Computed values

RuHF4 adsorbed on Al/Ru-terminated RuAl(110); rev-vdW-DF2; q_ads (Bader): -1.81 e; work function change upon adsorption at one adsorbate per 1.01 nm²: 1.32 eV; highest adsorbate normal-mode frequency (harmonic approximation): 1524 cm-1
CH3OH adsorbed on Rh(111) precovered with 11.9 O per nm², 1.01 nm² cell; rev-vdW-DF2; q_ads (Bader): 0.15 e; Δφ on adsorption: -0.97 eV; highest adsorbate normal-mode frequency (harmonic approximation): 3459 cm-1
Ru(C6H6)(tmm) adsorbed on Ru(0001) precovered with 3.1 tmm per nm², 1.59 nm² cell, tmm: trimethylenemethane; rev-vdW-DF2; q_ads (Bader): 0.00 e; Δφ on adsorption: -0.22 eV; highest adsorbate normal-mode frequency (harmonic approximation): 3118 cm-1
HCHO adsorbed on Mo(110) already carrying 1.7 C₆H₆ adsorbates per square nanometre, surface cell area 1.75 nm²; rev-vdW-DF2; q_ads (Bader): -1.03 e; Δφ on adsorption: -0.01 eV; highest adsorbate normal-mode frequency (harmonic approximation): 2911 cm-1